First-principles data

formula & symmetry & method & result & measured \\
\hline
PtSe$_2$Te$_2$W & P3m1, trigonal & PBE+D3(BJ) & crystal density 9.786 g/cm^3; average nearest-neighbor distance ⟨d$_{NN}$⟩ 2.607 angstrom; a 3.466 angstrom; c-axis lattice parameter 12.92 angstrom; average nearest-neighbor distance at the 6-coordinate Pt site 2.630 angstrom & - \\
CdGeNa$_2$ & F-43m, cubic & DFT (PBE) & crystal density 4.320 g/cm^3; average nearest-neighbor distance ⟨d$_{NN}$⟩ 3.067 angstrom; a 7.082 angstrom; average nearest-neighbor distance at the 8-coordinate Ge site 3.067 angstrom & - \\
LaLuAl2O6 & R32 & DFT (PBEsol) & crystal density 7.416 g/cm^3; average nearest-neighbor distance ⟨d$_{NN}$⟩ 1.976 angstrom; a 5.297 angstrom; c-axis lattice parameter 12.82 angstrom; average nearest-neighbor distance at the 3-coordinate Lu site 2.226 angstrom & - \\
magnesite (MgCO3) & R-3c & DFT (PBE) & crystal density 2.913 g/cm^3; average nearest-neighbor distance ⟨d$_{NN}$⟩ 1.463 angstrom; a 4.685 angstrom; c-axis lattice parameter 15.17 angstrom; average nearest-neighbor distance at the 6-coordinate Mg site 2.126 angstrom & density 3 g/cm³ (magnesite), a = 4.63, c = 15.02 Å (magnesite) \\